The reaction O-H* + HfCp2Cl2 → O-Hf(C5H5)Cl2* + CpH (HfCp2Cl2 = dichlorobis(cyclopentadienyl)hafnium) at a full inhibitor layer of (dimethylamino)trimethylsilane (bound by SiMe3(NMe2) + H* → SiC3H9* + C2H7N; 2.8 per nm²) on amorphous SiO₂ surface with an OH density of 4.1 nm⁻² (1.45 nm² cell) was studied in ωB97M-V//r2SCAN+rVV10 (remark: not checked against measurements; a higher saddle may lie on the way; a spectator ligand has slipped on or left its metal; one patch of a glass that a learned potential made; the slab has a lower form), where its transition-state energy (relative to the separated reactants) equals 3.39 eV, its activation barrier (from the adsorbed state) equals 4.15 eV and its shift of the transition-state energy by the inhibitor (inhibited less uninhibited surface, each at its best site) equals 3.20 eV.